Calculated properties

Co3ZrSc2 (P4/mmm, No. 123), (101) surface, film thickness 11.8 Å by r2SCAN+rVV10 → density of states within about 0.2 eV of the Fermi energy 0.459 states/eV per atom, spin polarisation near the Fermi level 31.91 %, maximum local spin moment 1.286 Bohr magnetons
Au4In3Sb3 (P3m1), (11-20) surface, 4.6 Å film by r2SCAN → density of states within about 0.2 eV of the Fermi energy 0.463 states/eV per atom
PdNi2Al3 (P4/mmm), (110) surface, 10.3 Å film by HSE06 → density of states within about 0.2 eV of the Fermi energy 0.315 states/eV per atom
Cu3Zr (P63/mmc, No. 194), (0001) surface, film thickness 10.4 Å by WC → density of states within about 0.2 eV of the Fermi energy 0.767 states/eV per atom
La2Pt6Zn (P-3m1), (0001) surface, 18.2 Å film by HSE06 → density of states within about 0.2 eV of the Fermi energy 0.189 states/eV per atom
Ga2Gd (P6/mmm, No. 191) by HSE12s → density of states within about 0.2 eV of the Fermi energy 0.341 states/eV per atom, spin polarisation near the Fermi level -9.47 %, maximum local spin moment 7.198 Bohr magnetons
Ni5Pd4Fe4, slab cut parallel to the (100) plane, ~9 Å thick, indexed on the ordered crystal's axes, outermost Fe replaced by Mn by HSE06 (remark: doubtful: the cells may be in different spin or electronic states, so their differences needn't come from the stated change) → density of states within about 0.2 eV of the Fermi energy 0.270 states/eV per atom, spin polarisation near the Fermi level -43.32 %
Cu2CaGe (P63/mmc, No. 194) by HSEsol → density of states within about 0.2 eV of the Fermi energy 0.274 states/eV per atom
Nb2Te3 (P21/m, No. 11), (010) surface, film thickness 8.9 Å by r2SCAN+D3(BJ)-ATM → density of states within about 0.2 eV of the Fermi energy 0.498 states/eV per atom
TiSrSb2 (R-3m, No. 166), (11-20) surface, film thickness 6.2 Å by WC → density of states within about 0.2 eV of the Fermi energy 0.985 states/eV per atom
Al6Cu3Sr2 (P-62m, No. 189), (10-10) surface, film thickness 20.1 Å by HSEsol+SOC (remark: doubtful) → density of states within about 0.2 eV of the Fermi energy 0.264 states/eV per atom
GaCo3 (I4/mmm, No. 139), (100) surface, film thickness 3.6 Å by PBEsol → density of states within about 0.2 eV of the Fermi energy 1.097 states/eV per atom, spin polarisation near the Fermi level -52.64 %, maximum local spin moment 1.680 Bohr magnetons
MoWZrN2 (Cc, No. 9), (010) surface, film thickness 10.4 Å by TM → density of states within about 0.2 eV of the Fermi energy 0.461 states/eV per atom
Ti2Co3Ge (P63/mmc), (10-10) surface, 8.3 Å film by HSE06 → density of states within about 0.2 eV of the Fermi energy 0.621 states/eV per atom
AlZr2N (R-3m, No. 166), (11-20) surface, film thickness 8.0 Å by r2SCAN → density of states within about 0.2 eV of the Fermi energy 0.513 states/eV per atom
In8Mg (I4/mmm, No. 139) by WC (remark: doubtful) → density of states within about 0.2 eV of the Fermi energy 0.404 states/eV per atom
Fe2Ge (I4/mmm, No. 139), (101) surface, film thickness 11.3 Å by HSE06 → density of states within about 0.2 eV of the Fermi energy 0.308 states/eV per atom, spin polarisation near the Fermi level -29.05 %, maximum local spin moment 3.035 Bohr magnetons
InFeSc2 (P4/mmm, No. 123), (110) surface, film thickness 4.5 Å by LDA → density of states within about 0.2 eV of the Fermi energy 0.954 states/eV per atom
CaIrGaAl (C2/m), (001) surface, 14.2 Å film by PBEsol → density of states within about 0.2 eV of the Fermi energy 0.501 states/eV per atom
Pt5Ti, slab cut parallel to the (100) plane, thickness t ≈ 10 Å by PBEsol → density of states within about 0.2 eV of the Fermi energy 0.794 states/eV per atom
ScY4La4 (I4/mmm, No. 139), (101) surface, film thickness 9.1 Å by vdW-DF3-opt1 → density of states within about 0.2 eV of the Fermi energy 2.061 states/eV per atom
Ni3W (P63/mmc, No. 194) by r2SCAN+rVV10 → density of states within about 0.2 eV of the Fermi energy 0.914 states/eV per atom
PdSrSb (I41md, No. 109), (100) surface, film thickness 6.7 Å by PBEsol (remark: doubtful) → density of states within about 0.2 eV of the Fermi energy 0.688 states/eV per atom
ZrAu2Ga (Fm-3m), (110) surface, 9.3 Å film by PBEsol → density of states within about 0.2 eV of the Fermi energy 0.680 states/eV per atom